{"compound": "OH-terminated m-HfO2(-111) (terminal OH: 2.3 nm⁻², bridging OH: 2.3 nm⁻²)", "system": "O atom (bonded to C, and to Hf of the surface; one of 3 alike) of intact adsorbed dicobalt hexacarbonyl tert-butylacetylene, at a coverage of 0.76/nm²", "method": "r2SCAN on r2SCAN+rVV10 geometries", "remark": "less sure, as electrons probably drifted into a level that the hole pulls down", "final-state partial charge on O from Bader analysis, including the charge of the core hole [e]": -0.73, "Bader electrons gained by the adsorbate upon core-hole creation (overestimates the charge transfer)": 0.09}
{"compound": "water-induced Si–H scission in the Si model cluster Si(SiH3)3-H under aqueous conditions", "system": "pure water, 6 explicit water molecules added, direct reaction, no adduct formed", "method": "LC-ωPBE-D3(BJ)/SMD//B3LYP-D4", "remark": "this method missed its lab check; the change with temperature is unreliable", "log10 k (Eyring, per bond, k in s⁻¹, 80 °C, pure water)": -9.0, "log10 k (Eyring, per bond, k in s⁻¹, 160 °C, pure water)": -6.6}
{"compound": "cyclo[CH(SiI)CHCHCHCH]* → cyclo[CH(Si)CHCHCHCH]* + I* on the Si-terminated ZrSi2(021) surface (axes c < a < b)", "method": "r2SCAN+rVV10//rev-vdW-DF2", "remark": "the same calculation in rev-vdW-DF2 missed its lab check", "energy barrier for the surface reaction from the adsorbed initial state [eV]": 0.36}
{"compound": "transition state of the gas-phase ligand exchange Ir(hfac)(CO)2 + Si2H6 → IrH(CO)2 + CF3C(O)CHC(CF3)OSiH2SiH3", "system": "singlet path, step 1 of 2; hfac: hexafluoroacetylacetonate", "method": "ωB97X-D3(BJ)", "absolute value of the imaginary frequency [cm⁻¹]": 84, "bond length d_Ir–Si of the additional bond between the two reacting species [Å]": 2.39, "MBO(Ir–Si) for the additional bond between reactants 1 and 2": 0.73, "sum of Hirshfeld charges on the atoms of the first reactant [e]": -0.06}
{"compound": "amorphous indium gallium zinc oxide with an atomic ratio of In:Ga:Zn = 2:3:1", "system": "O atom (bonded to 1 In and 2 Ga; 3.21 Å from the defect) at an O vacancy (charge +2; the missing O was bonded to 2 Ga and 1 Zn; nearest metals Ga at 2.0 Å, Zn at 2.1 Å, Zn at 2.7 Å, Ga at 3.2 Å and Ga at 3.2 Å)", "method": "HSE06 on r2SCAN geometries", "remark": "such values missed their lab check; a learned potential made the glass; includes a lasting rearrangement of the glass", "¹⁷O quadrupolar coupling constant C_Q [MHz]": 6.00}
{"compound": "Ga-Zn-O in the amorphous phase (Ga:Zn at. ratio 1:5)", "system": "Zn atom (bonded to 3 O; to 4 O without the defect; 1.83 Å from the defect) at an O vacancy (charge 0; the missing O was bonded to 1 Ga and 3 Zn; nearest metals Zn at 1.4 Å, Zn at 1.8 Å, Zn at 1.9 Å, Ga at 3.0 Å and Zn at 3.4 Å)", "method": "HSE06 on r2SCAN geometries", "remark": "such values missed their lab check; a learned potential made the glass; includes a lasting rearrangement of the glass", "nuclear quadrupole coupling constant C_Q of ⁶⁷Zn [MHz]": 23.7}
{"compound": "polar o-phase (Pca21) Hf0.5Zr0.5O2 (101) film with 8 layers of metal ions and vacuum on both sides", "system": "P along c, Hf and Zr ordered on alternate planes, 3 NH substituted for as many O per 37 Å² on each face", "method": "one-shot HSE06 on r2SCAN+rVV10 orbitals and geometries", "remark": "not checked against measurements; includes the effect of the field from its faces' net charge; the bare film is only metastable; it may have no barrier to the lower form; only metastable", "reaction energy ΔE per replacement of O with NH on the pristine film, consuming NH3 and releasing H2O (negative if favourable) [eV]": 0.863}
{"compound": "niobium trialuminide", "space_group": "No. 139", "system": "Re replacing Al, lowest-energy inequivalent site", "method": "r2SCAN", "Bader charge on Re [e]": -3.40, "μ(Re) [μ_B]": 0, "relaxation volume ΔV_rel [Å³]": 2.7, "shortest rhenium-niobium distance [Å]": 2.68, "shortest rhenium-aluminum distance [Å]": 2.69}
{"compound": "amorphous In-Ga-Zn oxide (In:Ga:Zn = 5:1:3)", "system": "O atom (bonded to 3 In and 1 Zn; 3.32 Å from the defect) at an O vacancy with one H 2.5 Å away (charge -1; as H on metal; the missing O was bonded to 2 In, 1 Ga and 1 Zn; the metals nearest to the vacant site are In at 1.8 Å, In at 1.9 Å, In at 2.7 Å, In at 3.3 Å and Ga at 3.6 Å)", "method": "LAK on r2SCAN geometries", "remark": "such values missed their lab check; a learned potential made the glass; it may ionize in a larger cell; metals trap two of the electrons, and in HSE06 such forms are almost never as stable as charge +1", "¹⁷O quadrupolar coupling constant C_Q [MHz]": -1.78}
{"compound": "Nb4N3", "space_group": "No. 139", "system": "F_i diffusion, F on the N site with that atom kicked out in the ground state, at the highest saddle point for 3D diffusion, where F has 4 Nb and 3 N neighbors and host N is off-lattice", "method": "r2SCAN", "shortest fluorine-niobium distance [Å]": 2.03, "shortest fluorine-nitrogen distance [Å]": 2.21, "off-centre distance of fluorine from the closest ideal nitrogen site (vacated) [Å]": 1.25, "F jump distance [Å]": 2.27}
{"compound": "MgZn3Se4", "space_group": "No. 215", "system": "P replacing Se, ordered alloy, chemical potentials referenced to the elemental phases", "method": "HSE06", "remark": "not checked against measurements", "defect formation energy with E_F halfway between the VBM and CBM [eV]": 2.01, "lowest-formation-energy charge state at midgap [e]": -1, "defect formation energy ΔH_D,q (q = +1, E_F = E_V) [eV]": 2.18, "defect formation energy ΔH_D,q (q = 0, E_F = E_V) [eV]": 2.59, "defect formation energy ΔH_D,q (q = -1, E_F = E_V) [eV]": 3.33}
{"compound": "uncoated rutile-phase GeO2(110)", "system": "ordered monolayer of the thiol C6H6S (R-SH → RS* + H*, R = phenyl, H* on a surface anion), molecular coverage 4.2 nm⁻², 3 per periodic cell", "method": "rev-vdW-DF2", "remark": "this kind of calculation missed its lab check; sensitive to the slab's thickness; not every molecule is bonded to the surface; protons moved, so the layer isn't quite the equation's product", "film thickness from the topmost atom of the uncoated substrate to the topmost atom of the monolayer, ignoring hydrogen [Å]": 5.0}
{"compound": "carbon", "space_group": "No. 227", "system": "substitutional W on the C site at the 30° Shockley partial dislocation, Burgers vector 1/6⟨112⟩, line along ⟨110⟩, glide plane (111), core structure: glide set, with its core atoms paired along the line, one defect per 10.1 Å of line", "method": "r2SCAN", "remark": "this method missed its lab check in Si", "binding energy to the dislocation (positive = attractive) at a Fermi level 0.07 eV above the VBM [eV]": 4.21, "binding energy to the dislocation (positive = attractive) at a Fermi level 4.16 eV above the VBM [eV]": 8.32}
{"compound": "monoclinic ZrO2", "space_group": "P21/c", "system": "Mg on Zr's site, net spin 1 μB at charge +1 and 0 μB at charge 0", "method": "r2SCAN", "remark": "the same atoms are lower as another defect; such values missed their lab check", "effective vibrational energy ħΩ of the charge +1 state along the +1/0 configuration coordinate [meV]": 31, "ΔE_rel at q = 0, initial geometry q = +1 [eV]": 1.19, "Huang-Rhys parameter for charge state 0, from the relaxed geometry of charge state +1": 29, "effective vibrational energy ħΩ of the charge 0 state along the +1/0 configuration coordinate [meV]": 36, "spectral width of the emission at T = 0 K (e⁻ capture, initial q = +1) [eV]": 0.59}
{"compound": "cadmium(II) telluride", "system": "F replacing Te, most stable geometry for each charge state", "method": "r2SCAN", "remark": "not checked against measurements", "trace of the relaxation volume tensor for q = -1, E_F at the VBM [Å³]": -38.0, "defect relaxation volume in charge state -1 at E_F = E_CBM [Å³]": -50.8, "min. slope of formation energy vs. (001) biaxial tensile strain across orientational variants of the defect, q = -1, E_F = VBM [meV/%]": 32, "largest (most positive) strain derivative of the formation energy among defect orientations, (001) biaxial tension, charge state -1, Fermi level at the valence band maximum [meV/%]": 125, "strain derivative of the defect formation energy for uniaxial stress along [110] (tensile strain positive), charge state -1, E_F at the VBM, minimum over defect orientations [meV/%]": 16, "maximum strain derivative of the defect formation energy over orientations, uniaxial tension along [110], charge state -1, Fermi level at the VBM [meV/%]": 72}
{"compound": "TiSi2", "space_group": "Cmcm", "system": "Fe on Si's site, the lowest of the inequivalent sites, rich limits set by the pure elements or spontaneous vacancies, ignoring other compounds", "method": "RPBE on r2SCAN geometries", "remark": "not checked against measurements", "Fe impurity formation energy in the Ti-rich limit, referenced to bulk Fe [eV]": -0.23, "Fe impurity formation energy in the Si-rich limit, referenced to bulk Fe [eV]": 0.46}
{"compound": "aluminium nitride", "system": "Ta replacing Al, charge +1, spin 1/2, about Cs symmetry, nucleus: N with 3 Al at 1.91 Å and 1 Ta at 2.08 Å, 2.08 Å from the atom with the most spin", "method": "HSE06", "¹⁴N HFC principal value A_ii (lowest in magnitude) [MHz]": 1.34, "¹⁴N HFC principal value A_ii (second largest in magnitude) [MHz]": -5.47, "¹⁴N hyperfine A-tensor eigenvalue with the largest absolute value [MHz]": -5.67, "core contribution to A_iso(¹⁴N) [MHz]": -1.00}
{"compound": "amorphous In-Ga oxide (In:Ga = 1:5)", "system": "Ga atom (bonded to 4 O; 3.16 Å from the defect) (the higher in shift of 2 such) at an O vacancy with two H 4.2 and 7.2 Å away (charge +2; as one H on metal and a hydroxyl; the missing O was bonded to 3 Ga; the metals nearest to the vacant site are Ga at 1.9 Å, Ga at 2.2 Å, Ga at 2.3 Å, Ga at 3.0 Å and Ga at 3.0 Å)", "method": "r2SCAN", "remark": "not checked against measurements; a learned potential made the glass; without the cell's charged background, about 0.2 eV higher per unit of positive charge; with the core hole its sign may differ", "Ga 1s binding energy shift in the initial-state approximation, relative to the Ga mean in the pristine film [eV]": 0.40, "initial-state Ga 1s core-level binding energy shift relative to the same atom in the defect-free structure [eV]": -0.16}
{"compound": "amorphous indium gallium zinc oxide with an atomic ratio of In:Ga:Zn = 1:4:1", "system": "O atom (bonded to 3 Ga; 2.01 Å from the defect) at interstitial H (charge +1; as a hydroxyl; nearest metals Ga at 2.3 Å, Ga at 2.6 Å, In at 2.7 Å, Zn at 3.0 Å and Ga at 3.2 Å)", "method": "HSE06 on r2SCAN geometries", "remark": "such values missed their lab check; a learned potential made the glass", "¹⁷O quadrupolar coupling constant C_Q [MHz]": 4.89}
{"compound": "CH2OH on Br/Mo(321) at an Br precoverage of 6.3 atoms/nm²", "system": "slab cell with a surface area of 1.11 nm²", "method": "RPBE//rev-vdW-DF2", "remark": "the same calculation in rev-vdW-DF2 missed its lab check on clean surfaces; the layer rearranges into a higher form than its reference, and a lower one may exist", "formation energy relative to CH4(g), H2O(g) and H2(g) [eV]": 2.16, "coverage-induced change in adsorption energy from the clean surface (positive if weaker) [eV]": 1.18}
{"compound": "indium gallium zinc oxide", "space_group": "No. 10", "system": "defect pair of a vacant Ga site and Sn replacing Ga, ordered cations, spin moment of 2 μB in the 0 charge state and 1 μB in the -1 charge state", "method": "HISS", "remark": "one charge is never the lowest (negative U); the spin is unsure; such values missed their lab check", "spectral width of the emission at T = 0 K (e⁻ capture, initial q = 0) [eV]": 0.52}
{"compound": "hafnium orthosilicate", "space_group": "No. 141", "system": "defect pair of interstitial H and a vacant O site, charge -3, atom: Hf with 1 H at 1.87 Å, 6 O at 2.21 to 2.73 Å, 1 Si at 2.52 Å and 1 Hf at 3.05 Å, 1.5 Å from the defect", "method": "r2SCAN ΔSCF", "remark": "such values missed their lab check, which had only other elements; the frozen core may make Hf's shifts 10 to 20% too large", "Hf 4f BE shift vs. pristine crystal [eV]": -4.01, "Hf 4f BE shift due to initial-state effects, relative to the perfect lattice [eV]": -3.20, "final-state contribution to the Hf 4f core-level shift relative to the perfect crystal [eV]": -0.81}
{"compound": "S on O's site near the interface of amorphous HfO2 on monolayer MoS2", "system": "1.4 Å into the amorphous HfO2 from interface 2, at a site bonded to 3 Hf", "method": "HSE06+D3(BJ)", "remark": "one site in one model; includes a wider rearrangement of the stack; this method missed its lab check", "trap level E_t(+2/0) measured from E_V of the MoS2 monolayer [eV]": 1.74, "(+2/0) transition level below the conduction band minimum of monolayer MoS2 [eV]": 0.38, "(+2/0) charge transition level above the a-HfO2 VBM [eV]": 2.64, "CTL (+2/0) depth below the a-HfO2 CBM [eV]": 2.91}
{"compound": "GeS2 in non-crystalline form", "system": "one triplet O2 molecule, at the migration bottleneck of one glass model, centred 2.42 Å from the nearest atom before gas insertion, tightest contact 2.88 Å from guest O to host S", "method": "transition-state theory on r2SCAN+rVV10", "remark": "not checked against measurements; a learned potential made the glass; the search can miss sites where the gas takes an electron or reacts; one of the path's saddles is unconfirmed, so the barrier may be too low; uncertain by an order of magnitude or more; a real film may be far more permeable", "log₁₀[P/(mol m⁻¹ s⁻¹ Pa⁻¹)] (that cell, dilute gas, 25 °C)": -22.2, "log₁₀[P/(mol m⁻¹ s⁻¹ Pa⁻¹)] (that cell, dilute gas, 200 °C)": -19.5, "log₁₀[P/(mol m⁻¹ s⁻¹ Pa⁻¹)] (that cell, dilute gas, 400 °C)": -18.1}
{"compound": "metal-insulator-metal stack (monoclinic HfO2(010), Mo(110) electrodes, O excess of 5.6 atoms/nm²)", "system": "O atom (bonded to 3 Hf at 2.07 to 2.13 Å; 2.3 Å from the defect's centre; 3.7 Å into the monoclinic HfO2(010) from the electrode's outer plane) at an O vacancy (1.7 Å into the monoclinic HfO2(010) from the electrode's outer plane) in a stack", "method": "PBEsol ΔSCF on r2SCAN geometries", "remark": "atoms' shifts narrowly missed their lab check; one small model of the interface; the shift's zero is unsure by a few tenths of an eV", "binding-energy shift of the O 1s photoelectron line from its mean position in defect-free m-HfO2(010) at 3–5.5 Å from the metal [eV]": -0.13, "O 1s initial-state BE shift relative to the average for atoms between 3 and 5.5 Å from the metal in pristine monoclinic HfO2(010) [eV]": 0.11, "final-state relaxation contribution to the O 1s binding energy shift relative to the average for atoms 3 to 5.5 Å from the metal in pristine monoclinic HfO2(010) [eV]": -0.24}
{"compound": "α-quartz silicon dioxide", "system": "defect pair of a vacant Si site and Zr replacing Si, net magnetization 1 μB (q = -1), 0 μB (q = -2)", "method": "HISS", "remark": "the same atoms are lower as another defect; it has rearranged away from the named sites; such barriers missed their lab check, and real ones can be far lower", "classical electron-capture energy barrier from the crossing of the configuration-coordinate curves, initial charge -1 [eV]": 0.66, "Marcus electron-capture barrier, q = -1 [eV]": 0.66, "Marcus hole-capture barrier, q = -2 [eV]": 1.44}
{"compound": "β-Si3N4(0001) surface terminated with 6.0 NH2 and 6.0 NH per nm²", "system": "band of the wag of NH2 bonded to Hf and Si (the 3rd highest in wavenumber of 3 such; one mode per cell) at the reacting site before the step N-H* + N-HfCl3* → (N)2HfCl2* + HCl (earlier: HfCl4 binds at N-H and loses Cl as HCl), 1.5 nm² per periodic cell", "method": "r2SCAN+rVV10", "remark": "less sure, as it couples to atoms that were held", "relative contribution of the named vibration to the band [%]": 78}
{"compound": "bare NiSi(010), in the setting Pnma, whose b is the shortest axis", "system": "surface Ni atom (bonded to 4 Si, and to Br and Ti of the adsorbate; 0.3 Å above the adsorbate-free surface's top heavy atom; one of 2 alike) beside reacted TiBr4 (split into Br3Ti (on Ni and Si) and Br (on Si)), coverage 0.89 per nm²", "method": "PBEsol ΔSCF on r2SCAN+rVV10 geometries", "remark": "its lab check passed, but had no case like this; the thin slab distorts; the surface is metastable, as it has a lower form; other products may be lower", "ΔE_B(Ni 2p3/2) relative to the substrate line [eV]": -0.91}
{"compound": "As vacancy with added O near the interface of Al2O3 on GaAs(001) terminated by Ga", "system": "1.7 Å into GaAs from interface 1 (cation-terminated top (001) face of GaAs, in contact with Al2O3)", "method": "HISS", "remark": "one site in one model; the same calculation in HSE06 missed its lab check", "ε(+1/-1) − E_VBM, GaAs [eV]": 1.31}
{"compound": "amorphous indium gallium zinc oxide with an atomic ratio of In:Ga:Zn = 5:1:6", "system": "metal atom (of those within 4 Å) whose 1s level changes most at interstitial H (charge +1)", "method": "LAK ΔSCF on r2SCAN geometries", "remark": "not checked against measurements; a learned potential made the glass; some sites aren't minima in HSE06; some sites include a lasting rearrangement of the glass", "1σ of the Zn 2p CLS (N = 17 sites with Zn as that atom) [eV]": 0.33}
{"compound": "zirconium", "space_group": "No. 194", "system": "F_i diffusion, fastest diffusion direction, nearly isotropic, p(F2) = 1 bar, assuming a dilute solution and no compound formation", "method": "RPBE + harmonic transition-state theory on rescaled r2SCAN geometries and vibrations", "remark": "not checked against measurements; beyond the dilute limit, so only a formal value", "log10 permeability in atoms/(m·s) at 100 °C": 48.0, "log10 permeability in atoms/(m·s) at 400 °C": 34.7, "log10 permeability in atoms/(m·s) at 800 °C": 28.6}
{"compound": "free-standing rutile (P42/mnm) SnO2(100) slab with 6 cation layers", "system": "oxygen added in peroxide form, 1 O per side in a 30 Å² (2×1) cell", "method": "one-shot HSE06 on r2SCAN+rVV10 orbitals and geometries", "remark": "not checked against measurements; the k-mesh can miss a band edge", "IP (average of both sides) [eV]": 8.98, "average electron affinity (EA) of the top and bottom surfaces [eV]": 6.83, "computed E_gap (counting any surface states) [eV]": 2.15}